* Mo6Mn (R-3): r²SCAN density ρ 9.76 g cm⁻³, cohesive energy Ec 5.23 eV atom⁻¹, density of states at the Fermi energy 0.639 per eV per atom
* rhombohedral La2CuFeO6 (R-3): r²SCAN+U, averaged at 300 K direction-averaged hole mass 0.58 m_0
* tetragonal YbZnAlH (P4/nmm): PBEsol minimum eigenvalue of the electron-phonon resistivity tensor ρe-ph at 300 K 9.32 μΩ·cm, resistivity anisotropy ρ_max/ρ_min 5.31, phonon contribution to the electrical resistivity at 77 K (Ziman formula) 1.95 μΩ·cm, temperature coefficient of resistivity (TCR) due to electron-phonon scattering at 300 K 0.41 % per K, electron mean free time in the Drude model at 300 K 21.9 fs, DFT-PBEsol intraband plasma frequency 4.18 eV
* hexagonal Tl2Sb (P-62m): linear response in r²SCAN electron-phonon coupling constant λ 1.01
* copper: r²SCAN ΔHf 0.00 eV atom⁻¹
* Rb2LiAlF6 (P4/mmm): r²SCAN ΔHf -3.42 eV atom⁻¹
* hexagonal Hf3Zr3ReSb2 (P-62m): r²SCAN (remark: the magnetic order is undecided) maximum on-site magnetic moment 0.05 μ_B, saturation magnetisation μ_0M_s 0.02 T, abs((N_↑ − N_↓)/(N_↑ + N_↓)) at EF 23 %, min(E_non-FM) − EFM 0.4 meV per magnetic atom
* trigonal MoIn10S2 (P3m1): r²SCAN+rVV10, from the Fermi surface direction-averaged plasma frequency 6.70 eV
* monoclinic Sr4Ca3Nb8O24 (Pm), wavelength: 633, thickness: 10: r²SCAN minimum plasma energy over polarizations 3.87 eV, ratio of the second-largest to the largest principal plasma energy 0.99, width of the spectral range with hyperbolic behavior 0.00 eV, imaginary part of the interband dielectric function averaged over 800–2500 nm 1.0
* cubic MgHfRh2 (Fm-3m), wavelength: 633, thickness: 10: PBEsol mean absorption cross section per unit volume of a small sphere in water at wavelengths from 400 to 700 nm 18.9 μm² per μm³, mean absorption cross section per unit volume of a small sphere in water at wavelengths from 700 to 1350 nm 4.6 μm² per μm³, imaginary part of the interband dielectric function averaged over 800–2500 nm 51.7
* α-hafnium nitride iodide: r²SCAN+D4 energy above the convex hull of competing phases -123 meV atom⁻¹
* rhombohedral KInS2 (R-3m): r²SCAN ΔHf -1.13 eV atom⁻¹
* tetragonal ZrGeSb (P4/nmm): PBEsol logarithmically averaged phonon energy ħω_log 17.6 meV, twice the first moment of the Eliashberg function α²F(ω) 118 meV²
* rhombohedral NaInS2 (R-3m): r²SCAN constant-volume dP/dT at 300 K calculated with the r2SCAN functional 2.80 MPa/K, coefficient of linear thermal expansion α along the lowest-expansion axis (300 K, r²SCAN) 15.1 ppm/°C
* tetragonal LiSc2Pb (I4/mmm): r²SCAN theoretical VBM–CBM gap 0.00 eV
* gamma titanium monoaluminide: PBEsol net spin moment 0.00 μB/atom
* cubic Th3Pt4 (I-43d): r²SCAN volume per atom 23.6 Å3/atom
* cubic NaCaP (F-43m): r²SCAN+rVV10 density ρ 2.04 g cm⁻³, energy above the convex hull of competing phases -42 meV atom⁻¹, cohesive energy Ec 3.29 eV atom⁻¹
* tetragonal NaCo2P2 (I4/mmm): r²SCAN ΔHf -0.52 eV atom⁻¹
* hexagonal SrPtSb (P-6m2): r²SCAN+rVV10 density ρ 8.44 g cm⁻³, energy above the convex hull of competing phases 6 meV atom⁻¹, cohesive energy Ec 4.68 eV atom⁻¹, density of states at the Fermi energy 0.45 per eV per atom
* SrSn2As2 (R-3m), temperature: 600, doping: 20: r²SCAN theoretical band gap with SOC (negative for band overlap) 0.06 eV
* rhombohedral Be4SiC3 (R-3m): r²SCAN volume per atom 7.1 Å3/atom
* hexagonal Ba4OBr6 (P6_3mc): r²SCAN+rVV10 ΔHf -2.68 eV atom⁻¹
* matlockite-type calcium fluoride bromide: r²SCAN density ρ 3.71 g cm⁻³, energy above the convex hull of competing phases -24 meV atom⁻¹, cohesive energy Ec 4.73 eV atom⁻¹
* Mo2P3 (P63/mmc): r²SCAN ΔHf -0.60 eV atom⁻¹
* orthorhombic chromium(III) oxyhydroxide (Pmn2_1): harmonic phonons (r²SCAN+U, with PBEsol+U's Born charges) minimum Γ-point optical phonon frequency using r2SCAN with a Hubbard U correction (imaginary modes negative) 223 cm^-1, highest Γ-point phonon frequency without LO-TO splitting (r2SCAN+U) 2428 cm^-1, min ωph(q) over cell-doubling q (r2SCAN+U, < 0 if imaginary) 150 cm^-1, imaginary soft-mode frequency from r2SCAN with a Hubbard U correction (most negative value, 0 if none) 0 cm^-1, upper limit of the r²SCAN+U phonon spectrum 2672 cm^-1, r²SCAN+U mean phonon frequency ⟨ω⟩ 726 cm^-1
* tetragonal ZrNb2Os (P4_2/mmc), wavelength: 633, thickness: 10: r²SCAN, from the optical spectrum ωp,intra 4.41 eV
* LuZn3Ga (I4mm), no spin: r²SCAN density ρ 8.52 g cm⁻³, cohesive energy Ec 2.69 eV atom⁻¹, density of states at the Fermi energy 0.31 per eV per atom
* Y2NiGa3 (P3m1): r²SCAN density ρ 6.28 g cm⁻³, energy above the convex hull of competing phases 44 meV atom⁻¹, cohesive energy Ec 4.26 eV atom⁻¹, density of states at the Fermi energy 0.38 per eV per atom
* tetragonal RaBaSn2O6 (P4/mmm): r²SCAN clamped-ion permittivity ε∞ computed with the r2SCAN functional 4.50
* rhombohedral MgGa2As2S4 (R-3m): optB86b-vdW net spin moment 0.00 μB/atom
* Hg2SO4 (C2): HSE06 clamped-ion dielectric permittivity ε(∞) 3.32, lowest zone-center optical phonon frequency 26 cm^-1, maximum zone-center phonon frequency with LO-TO splitting 1242 cm^-1